A (100) slab of Fe13Ni3 (space group Amm2, #38) was studied in DFT-r2SCAN, where its specific surface energy equals 2.53 J/m².
Within DFT-r2SCAN, a (111) slab of Ba2MgSeO6 (space group Fm-3m, #225) is found to have a specific surface energy of 1.11 J/m².